{"compound": "reaction VOBr(g) + e⁻ → VBr⁺(g) + O(g) + 2e⁻", "method": "r2SCAN-D4//ωB97X-D3(BJ)", "remark": "not checked against measurements; an electronic state is unsure", "thermochemical threshold energy at 0 K [eV]": 13.87}
{"compound": "gas-phase formation of the bare Mg⁺ ion via e⁻ + Mg(OAc) → Mg⁺ + OAc + 2e⁻", "method": "PBE0-D3(BJ)//ωB97X-D3(BJ)", "remark": "not checked against measurements", "thermochemical threshold energy at 0 K [eV]": 11.09}
{"compound": "the gas-phase dissociative ionization e⁻ + MoCp(OMe)2 → MoCp(OMe)⁺ + OCH3 + 2 e⁻", "method": "ωB97M-V//ωB97X-D3(BJ)", "remark": "not checked against measurements", "thermochemical threshold energy at 0 K [eV]": 9.27}
{"compound": "the gas-phase dissociative ionization e⁻ + HfHF2 → HfHF⁺ + F + 2 e⁻", "method": "ωB97M-V//ωB97X-D3(BJ)", "remark": "not checked against measurements", "thermochemical threshold energy at 0 K [eV]": 14.17}
{"compound": "gas-phase dissociative electron attachment e⁻ + SiCpH2 → SiH2 + Cp⁻", "method": "B2GP-PLYP-D3(BJ)//ωB97X-D3(BJ)", "remark": "not checked against measurements", "thermochemical threshold energy at 0 K [eV]": 0.29}
{"compound": "gas-phase dissociative attachment (e + GeCl3(NH2) → NH2 + GeCl3⁻)", "method": "r2SCAN-D4//ωB97X-D3(BJ)", "remark": "not checked against measurements", "thermochemical threshold energy at 0 K [eV]": -0.43}
{"compound": "the gas-phase dissociative electron attachment e⁻ + SiH2(NEt2) → SiH2 + NEt2⁻", "method": "PBE0-D3(BJ)//ωB97X-D3(BJ)", "remark": "not checked against measurements", "thermochemical threshold energy at 0 K [eV]": 2.44}
{"compound": "gas-phase ion-pair formation e⁻ + Ru(EtCp)Et(CO) → RuEt(CO)⁺ (rearranged) + EtCp⁻ + e⁻", "method": "PBE0-D3(BJ)//ωB97X-D3(BJ)", "remark": "not checked against measurements; a ground state's spin is unsure", "thermochemical threshold energy at 0 K [eV]": 9.42}
{"compound": "gas-phase DEA reaction SbCl3(PH3) + e⁻ → SbCl2(PH3)⁻ + Cl", "method": "ωB97M-V//ωB97X-D3(BJ)", "remark": "not checked against measurements", "thermochemical threshold energy at 0 K [eV]": 1.46}
{"compound": "gas-phase dissociative ionization e⁻ + SnMe2(NH2) → SnMe2 + NH2⁺ + 2 e⁻", "method": "PBE0-D3(BJ)//ωB97X-D3(BJ)", "remark": "not checked against measurements", "thermochemical threshold energy at 0 K [eV]": 13.21}
{"compound": "the gas-phase ion-pair formation e⁻ + Ni(MeCp)2 → Ni(MeCp)⁺ + MeCp⁻ + e⁻", "method": "ωB97M-V//ωB97X-D3(BJ)", "remark": "not checked against measurements; a ground state's spin is unsure", "thermochemical threshold energy at 0 K [eV]": 8.52}
{"compound": "gas-phase dissociative ionization e⁻ + Ru(Me-amd)2(CO)2 → Ru(Me-amd)2(CO) + CO⁺ + 2 e⁻", "system": "Me-amd: N,N'-dimethylacetamidinato", "method": "r2SCAN-D4//ωB97X-D3(BJ)", "remark": "not checked against measurements", "thermochemical threshold energy at 0 K [eV]": 15.89}
{"compound": "the gas-phase ion-pair formation e⁻ + SiMe2(vinyl) → SiMe(vinyl)⁺ + CH3⁻ + e⁻", "method": "r2SCAN-D4//ωB97X-D3(BJ)", "remark": "not checked against measurements", "thermochemical threshold energy at 0 K [eV]": 10.33}
{"compound": "gas-phase dissociative ionization e⁻ + TaCl3(NEtMe) → TaCl3 + NEtMe⁺ (rearranged) + 2 e⁻", "method": "ωB97M-V//ωB97X-D3(BJ)", "remark": "not checked against measurements; a ground state's spin is unsure; spin-contaminated", "thermochemical threshold energy at 0 K [eV]": 8.92}
{"compound": "gas-phase dissociative electron attachment e⁻ + SnMe3(O2CH) → SnMe3 + O2CH⁻", "method": "B2GP-PLYP-D3(BJ)//ωB97X-D3(BJ)", "remark": "not checked against measurements", "thermochemical threshold energy at 0 K [eV]": 0.82}
{"compound": "ion-pair production in the gas phase (e + S(O)H2 → H2S⁺ + O⁻ + e)", "method": "B2GP-PLYP-D3(BJ)//ωB97X-D3(BJ)", "remark": "not checked against measurements", "thermochemical threshold energy at 0 K [eV]": 11.59}
{"compound": "reaction IrO2I2(g) + e⁻ → IrO2I⁺(g) + I(g) + 2e⁻", "method": "PBE0-D3(BJ)//ωB97X-D3(BJ)", "remark": "not checked against measurements", "thermochemical threshold energy at 0 K [eV]": 10.37}
{"compound": "the gas-phase ion-pair formation e⁻ + TiF2(NH2) → TiF(NH2)⁺ + F⁻ + e⁻", "method": "ωB97M-V//ωB97X-D3(BJ)", "remark": "not checked against measurements", "thermochemical threshold energy at 0 K [eV]": 10.11}
{"compound": "gas-phase dissociative ionization e⁻ + MoO2Cl(OMe) → MoO2(OMe) + Cl⁺ + 2 e⁻", "method": "CCSD(T)//ωB97X-D3(BJ)", "remark": "not checked against measurements; some of this molecule's thresholds have a large triples correction", "thermochemical threshold energy at 0 K [eV]": 17.19}
{"compound": "reaction BrF2(g) + e⁻ → BrF⁺(g) + F(g) + 2e⁻", "method": "B2GP-PLYP-D3(BJ)//ωB97X-D3(BJ)", "remark": "not checked against measurements", "thermochemical threshold energy at 0 K [eV]": 12.86}
{"compound": "the gas-phase dissociative electron attachment e⁻ + C2F6 → CF3⁻ + CF3", "system": "parent molecule: hexafluoroethane", "method": "PBE0-D3(BJ)//ωB97X-D3(BJ)", "remark": "not checked against measurements", "thermochemical threshold energy at 0 K [eV]": 2.40}
{"compound": "process SeCl(g) + e⁻ → Se⁺(g) + Cl(g) + 2e⁻", "method": "PBE0-D3(BJ)//ωB97X-D3(BJ)", "remark": "not checked against measurements", "thermochemical threshold energy at 0 K [eV]": 12.54}
{"compound": "gas-phase ion-pair formation e⁻ + Si(NMe2)3(OMe) → Si(NMe2)2(OMe)⁺ + NMe2⁻ + e⁻", "method": "B2GP-PLYP-D3(BJ)//ωB97X-D3(BJ)", "remark": "not checked against measurements", "thermochemical threshold energy at 0 K [eV]": 9.01}
{"compound": "gas-phase negative ion formation via e⁻ + SnH2(NH3) → SnH(NH3) + H⁻", "method": "CCSD(T)//ωB97X-D3(BJ)", "remark": "not checked against measurements", "thermochemical threshold energy at 0 K [eV]": 2.04}